vacuum-separated HfO₂ (011) slab containing 8 cation planes and constructed from the non-centrosymmetric orthorhombic structure (space group Pca2_1), polar axis along c, 2 O per surface replaced by 2 F each, per 37 Å² cell | r2SCAN on r2SCAN+rVV10 geometries (remark: not checked against measurements; includes the effect of the field from its faces' net charge; rough, as the bare film leaves this phase) | reaction energy relative to the bare film per O replaced by 2 F, consuming HF and releasing H₂O (negative if favorable): -2.054 eV
amorphous InGaZnO₄ with a low mass density of 5.53 g cm⁻³, O atom (bonded to 1 In, 1 Ga and 1 Zn at 1.86 to 2.08 Å), melt-quench model no. 6, without defects | r2SCAN with semicore states (remark: such values missed their lab check; a learned potential made the glass) | oxygen-17 quadrupolar coupling C_Q: 4.92 MHz
a-Al₂SiO₅, reaction Al-O + H2O → Al-OH + H-O of one molecule with one Al-O bond, for one 1.92 Å Al–O bond chosen for its low-energy transition state, attacked Al coordinated by 5 O, leaving O by 3 Al, Al–O–Al angles 124° and 127° to that bond | rev-vdW-DF2 on r2SCAN+rVV10 geometries (remark: the same calculation in r2SCAN+rVV10 missed its lab check on reaction energies; a learned potential made the glass; other bonds change too; the search is unsure in glasses with a metal) | reaction energy relative to the gas-phase molecule and the pristine glass (negative = exothermic): -1.21 eV
gaseous Mo(PhEt)2, name: bis(ethylbenzene)molybdenum | ωB97M-V//ωB97X-D3(BJ) | Mo 4d character of the orbital vacated on vertical ionization: 84 % | H 1s character of the orbital vacated on vertical ionization: 4 % | Mo 5s character of the orbital vacated on vertical ionization: 4 % | r.m.s. radius of the orbital that loses an electron on vertical ionisation: 1.6 Å
the aqueous cleavage of the Ge-H bond of GeH(SiH3)2-H (a cluster model of SiGe) by HF, 3 further explicit waters, etchant at 1 mol/L, direct path with no adduct | ωB97M-V/C-PCM//B3LYP-D4 (remark: this method missed its lab check) | relative Gibbs energy of the pre-reactive complex (25 °C, separated reactants as zero): 39.7 kJ/mol | transition-state Gibbs energy with respect to the separated reactants at 25 °C (Ge-F bond forming, Ge-H bond breaking, 4 hydrogen transfers): 155.6 kJ/mol | Gibbs free energy of the product complex relative to the separated reactants at 25 °C: 21.7 kJ/mol
adsorption system MoO(N(CH₃)₂) on molybdenum (111) | optB88-vdW//rev-vdW-DF2 (remark: the same calculation in rev-vdW-DF2 missed its lab check) | formation energy E_f with respect to solid molybdenum and gaseous CH₄, NH₃, H₂O and H₂: -1.26 eV
Al7BN8 in Cm, Ta on Al's site, an ordered alloy, on the 4b site with 4 N neighbours at a mean 1.90 Å | r2SCAN with HSE06 band edges | ZPL energy for hole capture by the +1 charge state: 3.27 eV | Franck–Condon shift for hole capture at charge +1: 1.30 eV | mean phonon energy ħω for hole capture at q = +1: 71 meV | S (Huang–Rhys, lower bound) for h⁺ capture at q = +1: 18.3 | classical hole capture barrier (q = +1): 0.75 eV | emission FWHM at 300 K for hole capture in charge state +1: 0.76 eV
amorphous Ta2O5 with 4.7 OH per nm², reaction O-H* + Ru(EtCp)2 → O-Ru(EtCp)* + EtCpH (Ru(EtCp)2 = bis(ethylcyclopentadienyl)ruthenium) at a full inhibitor layer of trimethoxy(propyl)silane (bound by Si(nPr)(OMe)3 + H* → SiC5H13O2* + CH4O; 1.6 per nm²), 1.27 nm² cell | rev-vdW-DF2//r2SCAN+rVV10 (remark: not checked against measurements; an unconfirmed saddle; one patch of a glass that a learned potential made; the slab has a lower form) | transition-state energy relative to the separated reactants: 0.96 eV | reaction barrier from the adsorbed state: 1.81 eV | ΔETS, inhibited minus uninhibited surface, each at its best site: 0.69 eV